DFT results

crystal	symmetry	system	functional	strain averaged over the two transverse directions [%]
trigonal InGaPAs	P3m1, trigonal	+2.25% [0001] uniaxial strain	PBEsol	-0.424
L10 TiGa	P4/mmm	-2.4% uniaxial strain along [001]	PBE	0.857
YScInN3	P3m1	-2% uniaxial strain along [0001]	PBEsol	0.446
rhombohedral Sc3Al2N5	R-3m, rhombohedral	-1% [0001] uniaxial strain	PBEsol	0.169
Ge	P43212	-0.75% uniaxial strain along [110]	PBE	0.206
tetragonal HfZrN2F2	P-4m2, tetragonal	+3% [110] uniaxial strain	PBEsol	-0.524
rhombohedral antimony	R-3m, rhombohedral	+2% [11-20] uniaxial strain	PBEsol	-0.705
trigonal MnFe2Ni9	P-3m1, trigonal	+1.5% [11-20] uniaxial strain	PBEsol	-0.422
trigonal SnSiC2	P3m1, trigonal	+1.5% [1-100] uniaxial strain	PBEsol	-0.279
rhombohedral Al2CS	R-3m, rhombohedral	+0.5% [1-100] uniaxial strain	PBE	-0.070
rhombohedral BiSbSe3	R3m, rhombohedral	-1% [11-20] uniaxial strain	PBE+D3(BJ)	0.328
trigonal CdHgTe2	P3m1, trigonal	-1.2% [1-100] uniaxial strain	PBE	0.403
tetragonal niobium oxide arsenate	P4/nmm, tetragonal	-2% [110] uniaxial strain	PBE	0.845
A-type scandia	-	+3.6% [11-20] uniaxial strain	PBEsol	-1.388
trigonal ZrTa2C3	P-3m1, trigonal	+1.6% [0001] uniaxial strain	r2SCAN	-0.381
tetragonal Ba8As4OH2	I4/mmm, tetragonal	+0.5% [001] uniaxial strain	PBEsol	-0.097
ScIn2GaO6	R3	-0.8% uniaxial strain along [11-20]	LDA	0.296
hexagonal BaAlBO3F2	P-62c, hexagonal	+0.75% [0001] uniaxial strain	r2SCAN	-0.123
MoGeSi	I4mm	-1.5% uniaxial strain along [001]	PBEsol	0.290
trigonal BaK2S2	P-3m1, trigonal	-0.5% [11-20] uniaxial strain	PBEsol	0.173
trigonal WMoN2	P-3m1, trigonal	+3% [1-100] uniaxial strain	PBEsol	-0.732
NiAs-type molybdenum mononitride	P63/mmc, hexagonal	-2% [1-100] uniaxial strain	PBE	0.488
trigonal Ga2NAs	P3m1, trigonal	+1% [11-20] uniaxial strain	PBE	-0.263
rhombohedral GeSi4	R3m, rhombohedral	+1% [0001] uniaxial strain	PBEsol	-0.177